HSE06 gives a substitutional fluorine impurity at the oxygen site paired with a substitutional carbon impurity at the oxygen site in β-gallium sesquioxide (space group C2/m) (charge 0, spin 1/2, on the O site with 3 Ga at a mean 1.91 Å and the O site with 3 Ga at a mean 1.87 Å, about C1 symmetry, nucleus: O with 3 Ga at 1.80 to 1.98 Å, 2.89 Å from the atom with the most spin) (remark: this charge is never the stable one) an atomic p spin population ρp (PAW sphere) of 0.024 electrons. HSE06 gives a substitutional manganese impurity at the gallium site in wurtzite gallium mononitride (space group P63mc) (charge +2, spin 1, about C3v symmetry, nucleus: N with 1 Mn at 1.81 Å and 3 Ga at 2.04 Å, 1.81 Å from the atom with the most spin, mean of 4 alike) an atomic p spin population ρp (PAW sphere) of -0.068 electrons. HSE06 gives a substitutional nitrogen impurity at the oxygen site in bixbyite diindium trioxide (space group Ia-3) (charge +3, spin 1, about C1 symmetry, nucleus: O with 4 In at 2.15 to 2.25 Å, 2.86 Å from the atom with the most spin) an atomic p spin population ρp (PAW sphere) of 0.027 electrons. HSE06 gives Cl on O's site next to a vacancy of O in α-Al2O3 (space group R-3c) (charge 0, spin 1/2, about C1 symmetry, nucleus: O with 3 Al at 1.78 to 1.86 Å, 2.56 Å from the atom with the most spin) an atomic p spin population ρp (PAW sphere) of 0.035 electrons. HSE06 gives a substitutional nitrogen impurity at the oxygen site in alpha-quartz germanium(IV) oxide (space group P3121) (charge +1, spin 1, about C1 symmetry, nucleus: O with 2 Ge at 1.72 to 1.76 Å, 2.85 Å from the atom with the most spin) (remark: a lower, rearranged state exists) an atomic p spin population ρp (PAW sphere) of 0.015 electrons. HSE06 predicts that a substitutional copper impurity at the hafnium site in monoclinic hafnium(IV) oxide (charge +1, spin 1, about C1 symmetry, nucleus: O with 3 Hf at 2.07 to 2.17 Å and 1 O at 2.30 Å, 4.97 Å from the atom with the most spin) (remark: a lower, rearranged state exists; the ground state is unsure) has an atomic p spin population ρp (PAW sphere) of 0.197 electrons. HSE06 gives O on N's site next to interstitial H in Si2N2O (space group Cmc21) (charge +1, spin 1/2, about C1 symmetry, nucleus: N with 3 Si at 1.69 to 1.75 Å, 2.53 Å from the atom with the most spin) (remark: this charge is never the stable one) an atomic p spin population ρp (PAW sphere) of 0.022 electrons. HSE06 gives a zirconium vacancy in hafnium zirconate (space group Pc) (polar orthorhombic phase, Hf and Zr in alternate (001) planes, charge -3, spin 1/2, about C1 symmetry, nucleus: O with 1 Hf at 2.12 Å, 1 Zr at 2.13 Å and 1 O at 2.20 Å, with the most spin) (remark: this charge is never the stable one) an atomic p spin population ρp (PAW sphere) of 0.666 electrons. HSE06 predicts that a vacancy of O next to a vacancy of O in HfSiO4 (space group I41/amd) (charge +1, spin 1/2, about C2v symmetry, nucleus: O with 1 Si at 1.66 Å and 2 Hf at 2.13 to 2.28 Å, 1.66 Å from the atom with the most spin, mean of 2 alike) has an atomic p spin population ρp (PAW sphere) of 0.023 electrons. HSE06 predicts that the copper interstitial paired with a substitutional carbon impurity at the silicon site in alpha-quartz silicon(IV) oxide (space group P3221) (charge +2, spin 1/2, about C1 symmetry, nucleus: O with 2 Si at 1.63 to 1.65 Å, 2.41 Å from the atom with the most spin) has an atomic p spin population ρp (PAW sphere) of 0.022 electrons. HSE06 gives a substitutional chlorine impurity at the oxygen site in m-zirconium(IV) oxide (charge +2, spin 1/2, on the O site with 3 Zr at a mean 2.09 Å, about C1 symmetry, nucleus: O with 3 Zr at 2.05 to 2.18 Å, 2.62 Å from the atom with the most spin) (remark: this charge is never the stable one) an atomic p spin population ρp (PAW sphere) of 0.053 electrons. HSE06 gives a titanium vacancy in rutile (titanium(IV) oxide) (charge -3, spin 1/2, about C1 symmetry, nucleus: O with 3 Ti at 1.89 to 2.06 Å, 2.83 Å from the atom with the most spin) (remark: this charge is never the stable one) an atomic p spin population ρp (PAW sphere) of 0.019 electrons. HSE06 predicts that O on N's site in β-Si3N4 (space group P63/m) (charge -2, spin 1/2, on the N site with 3 Si at a mean 1.74 Å, about C1 symmetry, nucleus: N with 3 Si at 1.73 to 1.78 Å, 1.78 Å from the atom with the most spin) (remark: this charge is never the stable one) has an atomic p spin population ρp (PAW sphere) of 0.024 electrons. HSE06 predicts that a substitutional lithium impurity at the zinc site in indium gallium zinc oxide (space group P2/m) (Ga and Zn ordered in rows, charge 0, spin 1/2, about C1 symmetry, nucleus: O with 1 Li at 1.95 Å and 3 In at 2.13 to 2.14 Å, 2.84 Å from the atom with the most spin) has an atomic p spin population ρp (PAW sphere) of 0.030 electrons. HSE06 predicts that the oxygen interstitial paired with the fluorine interstitial in 4H-carborundum (space group P63mc) (4H polytype, charge 0, spin 1/2, about Cs symmetry, nucleus: O with 1 C at 1.40 Å and 2 Si at 1.75 to 1.76 Å, part of the defect, 1.4 Å from the atom with the most spin) (remark: this charge is never the stable one) has an atomic p spin population ρp (PAW sphere) of 0.034 electrons. HSE06 predicts that a nitrogen self-interstitial paired with the hydrogen interstitial in 2H-aluminium nitride (charge -1, spin 1/2, about Cs symmetry, nucleus: N with 1 H at 1.01 Å and 3 Al at 1.78 to 1.95 Å, part of the defect, 2.0 Å from the atom with the most spin) (remark: this charge is never the stable one) has an atomic p spin population ρp (PAW sphere) of 0.117 electrons.